Computed values

Q: What does r2SCAN give for Be on Ga's site next to interstitial H in beta-Ga2O3 [C2/m] (charge 0, at a 4-fold site of Ga, Cs symmetry, atom: the defect's H, with 1 O as neighbours)?
A: The on-site force constant along the stiffest axis (all other atoms fixed) is 47.1 eV/Å², the on-site force constant along the intermediate principal axis (all other atoms fixed) is 3.00 eV/Å², the on-site force constant along the softest direction (all other atoms fixed) is 1.37 eV/Å² and the EZP(H) − EZP(D) in the harmonic approximation is 89 meV.

Task: estimate the r2SCAN result for substitutional Ga on the Si site adjacent to substitutional C on the Si site (Ga_Si–C_Si) in α-quartz silicon dioxide (charge -1, C1 symmetry, atom: the defect's C, with 4 O as neighbours).
Answer: on-site force constant along the stiffest axis (all other atoms fixed) 46.7 eV/Å², on-site force constant along the intermediate principal axis (all other atoms fixed) 36.7 eV/Å² and on-site force constant along the softest direction (all other atoms fixed) 32.2 eV/Å²

Q: What does r2SCAN give for the Ni interstitial adjacent to a substitutional C dopant (Niᵢ–C_Si) in diamond cubic silicon (charge 0, Cs symmetry, atom: the defect's C, with 4 Si as neighbours) (remark: further local modes may be missing)?
A: The on-site force constant along the stiffest axis (all other atoms fixed) is 14.3 eV/Å², the on-site force constant along the intermediate principal axis (all other atoms fixed) is 13.9 eV/Å² and the on-site force constant along the softest direction (all other atoms fixed) is 13.3 eV/Å².

Q: What does r2SCAN give for the H interstitial adjacent to the H interstitial (Hᵢ–Hᵢ) in sinoite (disilicon dinitride oxide) (charge 0, Cs symmetry, atom: the other of the defect's two H, with 1 H as neighbours)?
A: The on-site force constant along the stiffest axis (all other atoms fixed) is 37.5 eV/Å², the on-site force constant along the intermediate principal axis (all other atoms fixed) is 1.01 eV/Å², the on-site force constant along the softest direction (all other atoms fixed) is 0.98 eV/Å² and the EZP(H) − EZP(D) in the harmonic approximation is 60 meV.

Q: What does r2SCAN give for the H interstitial adjacent to substitutional Al on the Zr site (Hᵢ–Al_Zr) in monoclinic zirconium dioxide [P2₁/c, No. 14] (charge -2, C1 symmetry, atom: the defect's H, with 3 Zr and 4 O as neighbours)?
A: The on-site force constant along the stiffest axis (all other atoms fixed) is 8.01 eV/Å², the on-site force constant along the intermediate principal axis (all other atoms fixed) is 6.46 eV/Å², the on-site force constant along the softest direction (all other atoms fixed) is 2.88 eV/Å² and the EZP(H) − EZP(D) in the harmonic approximation is 66 meV.

Q: What does r2SCAN give for interstitial O adjacent to substitutional C on the Al site (Oᵢ–C_Al) in α-aluminum oxide (charge +1, C1 symmetry, atom: the defect's C, with 4 O as neighbours)?
A: The on-site force constant along the stiffest axis (all other atoms fixed) is 45.3 eV/Å², the on-site force constant along the intermediate principal axis (all other atoms fixed) is 40.1 eV/Å² and the on-site force constant along the softest direction (all other atoms fixed) is 38.7 eV/Å².

Task: estimate the r2SCAN result for substitutional Ca on the Hf site adjacent to substitutional C on the O site (Ca_Hf–C_O) in monoclinic hafnia (charge -1, at a 3-fold site of O, C1 symmetry, atom: the defect's C, with 1 O and 2 Hf as neighbours).
Answer: on-site force constant along the stiffest axis (all other atoms fixed) 28.5 eV/Å², on-site force constant along the intermediate principal axis (all other atoms fixed) 13.2 eV/Å² and on-site force constant along the softest direction (all other atoms fixed) 6.29 eV/Å²

Q: What does r2SCAN give for C on Si's site next to N on C's site in 4H-SiC [P63mc] (4H polytype, charge +1, Cs symmetry, atom: the defect's C, with 3 C as neighbours)?
A: The on-site force constant along the stiffest axis (all other atoms fixed) is 30.3 eV/Å², the on-site force constant along the intermediate principal axis (all other atoms fixed) is 29.9 eV/Å² and the on-site force constant along the softest direction (all other atoms fixed) is 18.5 eV/Å².

Q: What does r2SCAN give for the F interstitial (Fᵢ) in alpha-germanium (at the measured lattice, charge +1, C2 symmetry, atom: the defect's F, with 2 Ge as neighbours)?
A: The on-site force constant along the stiffest axis (all other atoms fixed) is 17.0 eV/Å², the on-site force constant along the intermediate principal axis (all other atoms fixed) is 2.49 eV/Å² and the on-site force constant along the softest direction (all other atoms fixed) is 0.46 eV/Å².

Q: What does r2SCAN give for a vacant O site adjacent to substitutional N on the O site (Va_O–N_O) in IGZO [P2/m, No. 10] (Ga and Zn ordered in rows, charge -1, C1 symmetry, atom: the defect's N, with 2 Ga and 2 Zn as neighbours)?
A: The on-site force constant along the stiffest axis (all other atoms fixed) is 26.3 eV/Å², the on-site force constant along the intermediate principal axis (all other atoms fixed) is 19.4 eV/Å² and the on-site force constant along the softest direction (all other atoms fixed) is 12.1 eV/Å².

Task: estimate the r2SCAN result for the H interstitial adjacent to substitutional P on the Si site (Hᵢ–P_Si) in β-silicon nitride (charge -2, C1 symmetry, atom: the defect's H, with 1 N as neighbours).
Answer: on-site force constant along the stiffest axis (all other atoms fixed) 38.3 eV/Å², on-site force constant along the intermediate principal axis (all other atoms fixed) 4.69 eV/Å², on-site force constant along the softest direction (all other atoms fixed) 1.59 eV/Å² and EZP(H) − EZP(D) in the harmonic approximation 88 meV

Q: What does r2SCAN give for Ge on La's site next to N on O's site in hexagonal La2O3 [P-3m1] (charge +2, at a 4-fold site of O, C1 symmetry, atom: the defect's N, with 1 O, 1 Ge and 3 La as neighbours) (remark: further local modes may be missing)?
A: The on-site force constant along the stiffest axis (all other atoms fixed) is 24.8 eV/Å², the on-site force constant along the intermediate principal axis (all other atoms fixed) is 15.2 eV/Å² and the on-site force constant along the softest direction (all other atoms fixed) is 3.96 eV/Å².

Task: estimate the r2SCAN result for substitutional N on the O site (N_O) in wurtzite zinc(II) oxide (charge -1, C3v symmetry, atom: the defect's N, with 4 Zn as neighbours).
Answer: on-site force constant along the stiffest axis (all other atoms fixed) 18.9 eV/Å², on-site force constant along the intermediate principal axis (all other atoms fixed) 18.8 eV/Å² and on-site force constant along the softest direction (all other atoms fixed) 17.5 eV/Å²

Task: estimate the r2SCAN result for substitutional C on the N site adjacent to substitutional Be on the Al site (C_N–Be_Al) in 2H-aluminum nitride (charge 0, C3v symmetry, atom: the defect's C, with 3 Al as neighbours).
Answer: on-site force constant along the stiffest axis (all other atoms fixed) 23.0 eV/Å², on-site force constant along the intermediate principal axis (all other atoms fixed) 22.9 eV/Å² and on-site force constant along the softest direction (all other atoms fixed) 7.50 eV/Å²

Q: What does r2SCAN give for substitutional C on the B site adjacent to substitutional C on the B site (C_B–C_B) in cubic boron nitride (charge +1, Cs symmetry, atom: the defect's C with the shorter distance to its nearest N, with 4 N as neighbours)?
A: The on-site force constant along the stiffest axis (all other atoms fixed) is 44.1 eV/Å², the on-site force constant along the intermediate principal axis (all other atoms fixed) is 37.5 eV/Å² and the on-site force constant along the softest direction (all other atoms fixed) is 35.3 eV/Å².

Q: What does r2SCAN give for the H interstitial adjacent to substitutional Si on the Ga site (Hᵢ–Si_Ga) in CuAu-I ordered InGaAs₂ [P4̄m2, No. 115] (In and Ga in alternate (001) planes (the real alloy is mostly random), charge 0, Cs symmetry, atom: the defect's Si, with 1 H and 4 As as neighbours)?
A: The on-site force constant along the stiffest axis (all other atoms fixed) is 14.4 eV/Å², the on-site force constant along the intermediate principal axis (all other atoms fixed) is 12.8 eV/Å² and the on-site force constant along the softest direction (all other atoms fixed) is 12.3 eV/Å².